DFT results

crystal	case	functional	remark	thermodynamic threshold energy at 0 K [eV]
electron-impact ion-pair formation from gas-phase RuH4 giving rearranged RuH3⁺ and H⁻	-	PBE0-D3(BJ)//ωB97X-D3(BJ)	not checked against measurements	9.94
Cl-loss channel forming TaF3Cl⁻ in DEA to gaseous TaF3Cl2	-	r²SCAN-D4//ωB97X-D3(BJ)	not checked against measurements	2.60
reaction MoHCl4(g) + e⁻ → MoHCl3(g) + Cl⁻(g)	-	B2GP-PLYP-D3(BJ)//ωB97X-D3(BJ)	not checked against measurements	-1.11
gas-phase ion-pair formation e⁻ + MoO2Cl2(NMe3) → MoO2Cl(NMe3)⁺ + Cl⁻ + e⁻	-	B2GP-PLYP-D3(BJ)//ωB97X-D3(BJ)	not checked against measurements	6.74
dissociative electron ionisation of an isolated ZnH(NiPr2) molecule giving neutral Zn(NiPr2), H⁺ and 2 outgoing electrons	-	r²SCAN-D4//ωB97X-D3(BJ)	not checked against measurements	17.04
the gas-phase ion-pair formation e⁻ + MeNHNH2 → CH3NNH2⁺ + H⁻ + e⁻	parent molecule: methylhydrazine	CCSD(T)//ωB97X-D3(BJ)	not checked against measurements	9.60
gas-phase dissociative electron attachment e⁻ + AlH(SiMe3) → AlH⁻ + SiMe3	-	PBE0-D3(BJ)//ωB97X-D3(BJ)	not checked against measurements	1.31
electron-impact ion-pair formation from gas-phase TeO2Br2 giving rearranged TeO2Br⁺ and Br⁻	-	CCSD(T)//ωB97X-D3(BJ)	not checked against measurements	7.99
Cl-loss channel forming SiCl(C2H4)⁻ in DEA to gaseous SiCl2(C2H4)	-	B2GP-PLYP-D3(BJ)//ωB97X-D3(BJ)	not checked against measurements	2.29
I-loss channel forming GeBr3⁻ in DEA to gaseous GeBr3I	-	B2GP-PLYP-D3(BJ)//ωB97X-D3(BJ)	not checked against measurements	-1.34
gas-phase ion-pair formation e⁻ + PhPO3H2 → C6H6O3P⁺ (SMILES [O]P(=O)(O)c1ccccc1) + H⁻ + e⁻	parent molecule: phenylphosphonic acid	ωB97M-V//ωB97X-D3(BJ)	not checked against measurements; a ground state's spin is unsure	13.60
reaction Ti(O)H2(g) + e⁻ → Ti(O)H(g) + H⁻(g)	-	CCSD(T)//ωB97X-D3(BJ)	not checked against measurements; some of this molecule's thresholds have a large triples correction	2.11
gas-phase dissociative ionization e⁻ + Se(NH2)(OiPr) → Se(NH2) + OiPr⁺ (rearranged) + 2 e⁻	-	r²SCAN-D4//ωB97X-D3(BJ)	not checked against measurements	7.80
gas-phase dissociative electron attachment e⁻ + MoO2(OMe) → MoO2 + OCH3⁻	-	PBE0-D3(BJ)//ωB97X-D3(BJ)	not checked against measurements	2.91
gas-phase dissociative electron attachment e⁻ + AlMe(iPr) → AlMe + iPr⁻	-	r²SCAN-D4//ωB97X-D3(BJ)	not checked against measurements	1.91
the gas-phase ion-pair formation e⁻ + SnH3(SiMe3) → SnH3⁻ + SiMe3⁺ + e⁻	-	ωB97M-V//ωB97X-D3(BJ)	not checked against measurements	7.18
Cl-loss channel forming TiBr⁻ in DEA to gaseous TiClBr	-	r²SCAN-D4//ωB97X-D3(BJ)	not checked against measurements	4.05
gas-phase dissociative electron attachment e⁻ + ScH(OMe)2 → ScH(OMe) + OCH3⁻	-	CCSD(T)//ωB97X-D3(BJ)	not checked against measurements	3.75
dissociative electron ionisation of an isolated BHFCl molecule giving neutral BHCl, F⁺ and 2 outgoing electrons	-	B2GP-PLYP-D3(BJ)//ωB97X-D3(BJ)	not checked against measurements	24.53
the gas-phase dissociative ionization e⁻ + HfHF3 → HfHF2 + F⁺ + 2 e⁻	-	r²SCAN-D4//ωB97X-D3(BJ)	not checked against measurements	24.63
electron-impact ion-pair formation from gas-phase IrOBr4 giving IrBr4⁺ and O⁻	-	r²SCAN-D4//ωB97X-D3(BJ)	not checked against measurements	10.45
gas-phase dissociative electron attachment e⁻ + GaMe2(dmae) → GaMe(dmae) + CH3⁻	dmae: 2-dimethylaminoethoxo	B2GP-PLYP-D3(BJ)//ωB97X-D3(BJ)	not checked against measurements	3.32
gas-phase electron-impact dissociative ionization e + RuF2Cl → RuFCl⁺ + F + 2e	-	B2GP-PLYP-D3(BJ)//ωB97X-D3(BJ)	not checked against measurements	13.39
gas-phase dissociative electron attachment e⁻ + GeCl3(OiPr) → GeCl2(OiPr) + Cl⁻	-	PBE0-D3(BJ)//ωB97X-D3(BJ)	not checked against measurements	0.28
electron-impact ion-pair formation from gas-phase Al(O)H giving AlH⁺ and O⁻	-	r²SCAN-D4//ωB97X-D3(BJ)	not checked against measurements	11.94
gas-phase electron-impact dissociative ionization e + GeF2(OH)2 → GeF(OH)2⁺ + F + 2e	-	PBE0-D3(BJ)//ωB97X-D3(BJ)	not checked against measurements	13.67
gas-phase dissociative ionization e⁻ + n-C4F9 → C2F5 + C2F4⁺ + 2 e⁻	parent molecule: nonafluorobutyl radical	B2GP-PLYP-D3(BJ)//ωB97X-D3(BJ)	not checked against measurements	11.39
gas-phase dissociative electron attachment e⁻ + Si(vinyl)F2 → Si(vinyl)F⁻ + F	-	ωB97M-V//ωB97X-D3(BJ)	not checked against measurements	4.24
gas-phase dissociative electron attachment e⁻ + BMe2(NEtMe) → BMe(NEtMe)⁻ + CH3	-	PBE0-D3(BJ)//ωB97X-D3(BJ)	not checked against measurements	4.45
gas-phase ion-pair formation e⁻ + RhCp(PH3) → RhCp⁻ + PH3⁺ + e⁻	-	B2GP-PLYP-D3(BJ)//ωB97X-D3(BJ)	not checked against measurements; a ground state's spin is unsure	10.75
the gas-phase ion-pair formation e⁻ + CrOBr3 → CrOBr2⁺ + Br⁻ + e⁻	-	r²SCAN-D4//ωB97X-D3(BJ)	not checked against measurements	8.51
gas-phase electron-impact dissociative ionization e + GeH2Cl2 → GeHCl2⁺ + H + 2e	-	PBE0-D3(BJ)//ωB97X-D3(BJ)	not checked against measurements	11.48